DFT results

Within rev-vdW-DF2, N2 on O-precovered Ir(111) (9.7 O/nm²) (1.03 nm² cell) (remark: this method missed its lab check on clean surfaces; the search may have missed a lower arrangement of the layer; it binds differently on the clean surface) is found to have a change in adsorption energy from the clean surface (positive if weaker) of 0.49 eV.
MoOF4 on Si-precovered Mo(110) (10.7 Si/nm²) (1.12 nm² cell) was studied in optB88-vdW//rev-vdW-DF2 (remark: the same calculation in rev-vdW-DF2 missed its lab check on clean surfaces; it may split as it lands; it binds differently on the clean surface), where its change in adsorption energy from the clean surface (positive if weaker) equals 2.74 eV.
(CH3)2NNH2 on the Ru(0001) surface at a p-cymene precoverage of 0.6 molecules nm⁻² (1.59 nm² cell, cymene: p-cymene) was studied in rev-vdW-DF2 (remark: this method missed its lab check on clean surfaces; the clean surface's cell may differ in width), where its change in adsorption energy from the clean surface (positive if weaker) equals 0.28 eV.